## bare Si0.5Ge0.5(100), with buckled dimers (p(2×2)) versus amorphous SiO2 with 4.1 OH per nm², initial uptake of SiH4 with no inhibitor, gas-phase precursor at a pressure of 10 Pa
transition-state theory on optB88-vdW//r²SCAN+rVV10 (no better than guessing on published processes) results
remark: r2SCAN+rVV10 missed its lab check on sticking probabilities; first steps on ideal surfaces, not a film's selectivity; one patch of a glass that a learned potential made; the limits are for a further step that takes 1 s or no time; the slab has a lower form; this approach missed its lab check on selectivity
low end of the range for log10 of the rate of uptake on bare SiGe normalised to that on SiO$_{2}$ at 500 °C: 5.2
low end of the range for log10 of the rate of uptake on bare SiGe normalised to that on SiO$_{2}$ at 600 °C: 3.3
upper limit at 500 °C of the common logarithm of the rate of uptake on the bare SiGe surface normalised to that on SiO$_{2}$: 6.3
upper limit at 600 °C of the common logarithm of the rate of uptake on the bare SiGe surface normalised to that on SiO$_{2}$: 5.6